Simulation summary

r²SCAN gives KNaGdNbO5 (space group P4/nmm) a calculated band gap of 3.61 eV.
r²SCAN predicts that HfAl (space group P4/mmm) has a median-to-maximum ratio of the plasma frequencies along the three principal axes of 1, a flat-surface absorptance averaged over the solar spectrum of 42 %, a visible light transmittance of a film 10 nm thick of 29 %, a negative of the ratio of the real to the imaginary part of the permittivity at 250 nm of 0.11, a power reflection coefficient at 250 nm of 46 % and a 250 nm reflectivity contrast between light polarizations of 2 points.
r²SCAN predicts that InTi4N3 (space group P6_3/mmc) has an incompressibility of 203 GPa.
derived from AMSET without the carriers' screening of phonons (r²SCAN's bands fitted to HSE06's, with spin-orbit coupling), and from the phonons' Boltzmann equation (r²SCAN) gives wurtzite-derived Zn3MoN4 a figure of merit zT at 900 K and optimal hole doping, with κl scaled from its 300 K value of 0.036.
a thermal average over PBEsol's bands (fitted to HSE06's) gives calcite-type GaBO3 (space group R-3c) (carriers: electrons) an electron conductivity mass m*c from the HSE06 band structure of 0.592 m_0.
r²SCAN gives rock-salt CeAs a heat of formation of -1.75 eV per atom. As measured, CeAs (Fm-3m) has a formation enthalpy of -68.9 kcal/mol (NaCl structure).
r²SCAN gives ZrTa5C6 (space group C2/m) an intraband plasma energy at the r2SCAN level of 6.87 eV, a r2SCAN resistivity of a square wire of width 8 nm at 300 K of 33.1 μΩ·cm, a phonon-limited resistivity at 77 K from the Ziman formula (r2SCAN) of 3.31 μΩ·cm, a τ_Drude (300 K, r2SCAN) of 4.7 fs, a phonon-limited temperature coefficient of resistivity α (r2SCAN, 300 K) of 0.404 % per K and a resistivity anisotropy ρ_max/ρ_min (r2SCAN) of 1.12.
r²SCAN gives NbB3 (space group C2/c) a volume of 8.7 Å3/atom.